compound & case & functional & remark & result \\
\hline
hydroxylated α-Al2O3(0001), with 15.3 bridging OH per nm² & Hf atom (in C6H17HfN2O; bonded to O and 2 N, and to 3 O of the surface) of the adsorbed product of the step O-Hf(NEtMe)3* + H2O → O-Hf(NEtMe)2(OH)* + HNEtMe (earlier: Hf(NEtMe)4 binds at O-H and loses NEtMe as HNEtMe), coverage 0.73 per nm² & r2SCAN+rVV10 & the product may have lower forms & r(Hf-O) 2.05 angstrom; shortest Hf–N bond 2.05 angstrom; maximum Hf–N bond length 2.09 angstrom; d_min(Hf_ads–O_surf) 2.05 angstrom; d_max(Hf–O) to the surface 2.34 angstrom; vertical position with respect to the top non-H surface atom prior to adsorption 1.7 angstrom \\
α-cristobalite SiO2(101) with 4.9 single silanols per nm² & Hf atom (in C8H13HfO; bonded to O and 6 C, and to O of the surface) of the adsorbed product of the step O-H* + Hf(MeCp)2Me(OMe) → O-Hf(MeCp)Me(OMe)* + MeCpH, coverage 0.61 per nm² & r2SCAN+rVV10 & the product may have lower forms & r(Hf-O) 1.94 angstrom; shortest Hf–C bond 2.21 angstrom; maximum Hf–C bond length 2.52 angstrom; hafnium–oxygen bond distance to the surface 1.95 angstrom; vertical position with respect to the top non-H surface atom prior to adsorption 1.6 angstrom \\
hydroxylated monoclinic HfO2(-111), with 2.3 terminal OH and 2.3 bridging OH per nm² & Hf atom (in C8H13HfO; bonded to O and 6 C, and to 2 O of the surface) of the adsorbed product of the step O-H* + Hf(MeCp)2Me(OMe) → O-Hf(MeCp)Me(OMe)* + MeCpH, coverage 0.76 per nm² & r2SCAN+rVV10 & the product may have lower forms & r(Hf-O) 2.10 angstrom; shortest Hf–C bond 2.32 angstrom; maximum Hf–C bond length 2.59 angstrom; d_min(Hf_ads–O_surf) 1.94 angstrom; d_max(Hf–O) to the surface 2.16 angstrom; vertical position with respect to the top non-H surface atom prior to adsorption 0.9 angstrom \\